Calculated properties

V_O at the 180° domain wall parallel to (100) in the polar orthorhombic Pca2₁ phase of HfO2, tetragonal motif maintained across the boundary, polar layers not offset, defect with charge +1 at (0.25, 0.75, 0.25) in the paraelectric parent cell, O site in 3-fold coordination, 51 Å² of boundary per defect by LDA on r²SCAN+rVV10 geometries (remark: not checked against measurements; uncorrected for its images' field, which can attract the wall) → size of its energy difference between the two domains 0.003 eV
a-InZnO (In:Zn = 1:5), O atom (bonded to 1 In and 3 Zn; 3.62 Å from the defect) at an O vacancy with one H 2.7 Å away (charge -1; as H on metal; the missing O was bonded to 4 Zn; the metals nearest to the vacant site are Zn at 1.6 Å, Zn at 1.7 Å, Zn at 1.7 Å, Zn at 2.8 Å and Zn at 3.1 Å) by LAK on r²SCAN geometries (remark: such values missed their lab check; a learned potential made the glass; metals trap two of the electrons, and in HSE06 such forms are almost never as stable as charge +1) → quadrupole coupling C_Q of ¹⁷O -2.41 MHz
CH2CH2OH on PF3-precovered Mo(110) (3.6 PF3/nm²), surface cell area 1.12 nm² by rev-vdW-DF2 (remark: this method missed its lab check on clean surfaces) → formation energy (against CH4(g), H2O(g) and H2(g)) 0.52 eV, change in adsorption energy from the clean surface (positive if weaker) -0.37 eV
decomposition of adsorbed SiH2I2 to adsorbed SiH2I and adsorbed I on silicon-terminated C54 TiSi2(111) with 10.3 preadsorbed chlorine atoms per square nanometer, surface cell area 1.36 nm² by optB88-vdW//rev-vdW-DF2 (remark: the same calculation in rev-vdW-DF2 missed its lab check on clean surfaces' barriers; the layer has a lower arrangement that the search missed; the barrier may be too high, as the path starts above the reactants' lowest state; the surface itself rearranges; counts from the reactant's rearranged layer; the top may be too high, as its layer is in a higher form than the reactant's; may include a further rebuilding of the surface; no saddle was found on the path) → energy of the proposed path's top relative to the gas-phase reactant 1.71 eV
zincblende gallium arsenide, defect pair of oxygen on the arsenic site and a hydrogen interstitial, charge +2, Cs symmetry, local vibrational mode: the 4th highest of 5 by r²SCAN → share of the mode's kinetic energy (on the defect's O) 0.85, share of the mode's kinetic energy (on a Ga 2.05 Å from the defect's O) 0.04, share of the mode's kinetic energy (on the defect's H) 0.03, share of the mode's kinetic energy (on a Ga 2.06 Å from the defect's O) 0.03, angle of the motion from a ⟨110⟩ direction (for the defect's O) 1 degrees
Fe self-adatom on Fe(110) by transition-state theory on r²SCAN+rVV10 with RPBE's prefactor (remark: this method missed its lab check on barriers) → rate per path of hopping in the easiest direction (25 °C) 1.6e+07 s⁻¹, rate per path of hopping in the easiest direction (100 °C) 1.6e+08 s⁻¹, rate per path of hopping in the easiest direction (250 °C) 2.4e+09 s⁻¹, rate per path of hopping in the easiest direction (400 °C) 1e+10 s⁻¹
GaSb:Si (F-43m, N_Si = 5.5×10²⁰ cm⁻³, 3.12% of Ga sites), periodic doping, neutral charge state, lattice vectors held at pristine r2SCAN+rVV10 values, SOC off by LAK on r²SCAN geometries (remark: not checked against measurements) → energy of the conduction valley at L relative to the band edge (undoped host) 0.126 eV, change on doping in the energy of the conduction valley at L relative to the band edge 0.002 eV, energy of the conduction valley at 0.81 of the way from Γ to X relative to the band edge (undoped host) 0.455 eV, change on doping in the energy of the conduction valley at 0.81 of the way from Γ to X relative to the band edge 0.025 eV
HZO in Pc, defect pair of fluorine on the oxygen site and lanthanum on the zirconium site, polar orthorhombic phase, Hf and Zr in alternate (001) planes, charge -1, spin 1/2, on the O site with 1 Hf and 2 Zr at a mean 2.11 Å, about C1 symmetry, nucleus: O with 2 Zr at 2.01 to 2.21 Å and 1 Hf at 2.08 Å, 2.21 Å from the atom with the most spin by HSE06 (remark: this charge is never the stable one) → isotropic ¹⁷O hyperfine coupling a -4.01 MHz, axial ¹⁷O hyperfine coupling b (A∥ = a + 2b) -3.45 MHz, quadrupole coupling eQVzz/h of ¹⁷O 1.91 MHz, field-gradient asymmetry η 0.38, net spin on the atom (in its Voronoi cell) 0.053 electrons, net p spin on the atom (in its PAW sphere) 0.010 electrons
AlSc in Pm-3m, germanium impurity atoms dissolved, element-rich limits at μ_i = μ_i(pure element) or where a vacancy formation energy reaches zero, other compounds neglected by optB86b-vdW on r²SCAN geometries (remark: the same calculation in r2SCAN missed its lab check; this route is in doubt) → equilibrium activation energy of diffusion by Sc vacancies, from its most stable site (Sc-rich) 4.34 eV, equilibrium activation energy of diffusion by Al vacancies, from its most stable site (Sc-rich) 2.74 eV, equilibrium activation energy of diffusion by Sc vacancies, from its most stable site (Al-rich) 1.48 eV, equilibrium activation energy of diffusion by Al vacancies, from its most stable site (Al-rich) 3.69 eV
a-InGaO (In:Ga = 1:2), O atom (bonded to 2 In and 2 Ga; 3.21 Å from the defect) at an O vacancy holding one H (charge +1; as H on metal; the missing O was bonded to 3 Ga; nearest metals Ga at 1.7 Å, Ga at 1.9 Å, Ga at 2.2 Å, In at 3.2 Å and Ga at 3.7 Å) by HSE06 on r²SCAN geometries (remark: such values missed their lab check; a learned potential made the glass; includes a lasting rearrangement of the glass) → quadrupole coupling C_Q of ¹⁷O -2.94 MHz
3C-SiC(001)-2×1 with H on all other surface sites, reaction H(g) + CH3* → CH4(g) (abstraction by a radical) at a surface Si atom, Si-H at a neighbouring site, 1.52 nm² periodic surface cell by transition-state theory on rev-vdW-DF2//r²SCAN+rVV10 (remark: r2SCAN+rVV10 missed its lab check on barriers; a higher saddle may lie on the way) → log10 of the rate of crossing the barrier in s⁻¹ (from the gas at 1 Torr, per free site, 1100 °C) 3.2, log10 of the rate of crossing the barrier in s⁻¹ (from the gas at 1 Torr, per free site, 1350 °C) 3.5, log10 of the rate of crossing the barrier in s⁻¹ (from the gas at 1 Torr, per free site, 1600 °C) 3.8
rutile titanium dioxide, defect pair of magnesium on the titanium site and a hydrogen interstitial, charge 0, spin 1/2, about C1 symmetry, nucleus: H with 1 O at 0.98 Å and 1 Ti at 2.37 Å, part of the defect, 3.3 Å from the atom with the most spin by HSE06 (remark: this charge is never the stable one) → principal ¹H hyperfine value (smallest in size) -1.77 MHz, principal ¹H hyperfine value (middle in size) -1.86 MHz, principal ¹H hyperfine value (largest in size) 3.79 MHz
reaction of W(CO)6 gas with 6 H2O gas to form solid tungsten, 6 CO2(g) and 6 H2(g) by RPBE//rev-vdW-DF2 (remark: this method missed its lab check, putting depositions too far uphill) → electronic reaction energy 0.21 eV, reaction free energy with each gas at 1 bar (200 °C) -3.09 eV, reaction free energy with each gas at 1 bar (300 °C) -3.56 eV, reaction free energy with each gas at 1 bar (400 °C) -4.05 eV
polar orthorhombic (Pca21) Hf0.5Zr0.5O2 with Sr on 3.12% of the cation sites and W on 3.12% of the cation sites, cell and ions relaxed to zero stress, single Hf15Zr15SrWO64 SQS cell by r²SCAN+rVV10 → mean static permittivity (at fixed strain) 24.1, static permittivity along the long axis a (at fixed strain) 21.0, static permittivity along b (at fixed strain) 26.0, static permittivity along the polar axis c (at fixed strain) 25.4
cubic indium phosphide in F-43m, defect pair of selenium on the phosphorus site and a hydrogen interstitial, energetically preferred configuration in each charge state by DD-r²SCAN (remark: the pair may not be bound) → transition level above valence band (+2/0) 0.79 eV, pressure coefficient of the transition level's height above the valence band (+2/0) -41 meV/GPa, pressure coefficient of the transition level's depth below the conduction band (+2/0) 129 meV/GPa
amorphous indium gallium zinc oxide with an atomic ratio of In:Ga:Zn = 1:2:1, O atom (bonded to 1 In and 2 Ga at 1.85 to 2.10 Å), pristine, quenched model 6 by LAK on r²SCAN geometries (remark: such values missed their lab check; a learned potential made the glass) → quadrupole coupling C_Q of ¹⁷O 6.58 MHz
clean TiN(100) slab, Br atom (bonded to Ti of the surface) of adsorbed atomic Br, θ = 0.86 nm⁻² by PBEsol ΔSCF on r²SCAN+rVV10 geometries (remark: its lab check passed, but had no case like this) → core-level Br 3d5/2 binding energy (from the Fermi level, calibrated to one measured line) 68.45 eV
solid CB4F6O (SMILES [O+]#C[B-](B(F)F)(B(F)F)B(F)F), P21/c molecular crystal with 8 formula units in the primitive unit cell by rev-vdW-DF2 → mean B-F bond length 1.342 Å, mean B-C bond length 1.497 Å, mean B-B bond length 1.703 Å, shortest intermolecular F-B contact 2.81 Å, shortest intermolecular F-C contact 2.85 Å, shortest intermolecular F-O contact 2.80 Å
alpha-quartz silica, defect pair of carbon on the oxygen site and a copper interstitial, N↑ − N↓ equivalent to 0 μB at q = +3 and 1 μB at q = +2, higher-lying local minimum at q = +2 by DD-r²SCAN (remark: the same atoms are lower as another defect; a lower electronic state was found; the pair isn't bound at some charges; an unsure charge correction; one vibration describes it poorly; such values missed their lab check) → Huang Rhys factor (charge +3, from the geometry of charge +2) 130, effective phonon energy (charge +3, along the +3/+2 configuration coordinate) 12 meV, Huang Rhys factor (charge +2, from the geometry of charge +3) 91, effective phonon energy (charge +2, along the +3/+2 configuration coordinate) 17 meV, emission width at 0 K (electron capture at charge +3) 0.55 eV, emission width at 0 K (hole capture at charge +2) 0.53 eV
glassy SiO_x at x = 1.5 (Si44O66 structural model), one HF molecule, at one cell's bottleneck, in a ring of 7 Si and 7 O atoms, centred 2.33 Å from the nearest atom of the undisturbed glass, closest contact H to O 1.53 Å by r²SCAN on r²SCAN+rVV10 geometries (remark: not checked against measurements; the glass is a bond-switching model) → barrier to permeation (highest point of the easiest path through the glass, relative to the free gas) 0.20 eV, barrier to diffusion (highest point of the easiest path through the glass, relative to the lowest site) 0.67 eV
reaction Ni(CH2CHCH2)2(g) → Ni(s) + 2 C2H2(g) + 2 CH3(g) by r²SCAN+rVV10//rev-vdW-DF2 (remark: this method missed its lab check, putting depositions too far uphill) → electronic reaction energy 6.44 eV, reaction free energy with each gas at 1 bar (200 °C) 3.73 eV, reaction free energy with each gas at 1 bar (300 °C) 3.25 eV, reaction free energy with each gas at 1 bar (400 °C) 2.76 eV
gaseous NiHBr, name: bromohydridonickel by G0W0@ωB97X-D3(BJ)//ωB97X-D3(BJ) (remark: not checked against measurements) → binding energy of occupied level 13 (counted from the highest, with levels of like energy grouped) 15.5 eV, binding energy of occupied level 14 (counted from the highest, with levels of like energy grouped) 23.4 eV
bare Si(001) slab with the (2×1) reconstruction, band of the Si-Ge stretch of GeH3 bonded to Si (mixed with the motion of the slab's own bonds; one mode per cell) at the reacting site after the step GeH4(g) → GeH3* + H* (at the two atoms of one dimer (bare Si and bare Sn)), cell area 2.4 nm² by PBEsol (remark: not checked against measurements; the product may have lower forms; less sure, as it couples to atoms that were held) → infrared intensity (per cell, field normal to the surface) 0.3 km/mol
thermal ALD of Ir on Ir(111) from Ir(CH2CHCH2)3, then O3, then H2, doses: 10 Pa for 2 s then 100 Pa for 10 s then 100 Pa for 10 s, with 5 s purges by a mean-field microkinetic model on rev-vdW-DF2 (worse than guessing on published processes) (remark: this model missed its lab check; the precursor already loosens a ligand as it lands; the model has no sink for the precursor's carbon, so any that stays limits growth; etching; that may be false, as this functional puts deposition too far uphill; etching may be this functional's error) → net Ir growth per cycle (400 °C) -0.15 atoms/nm²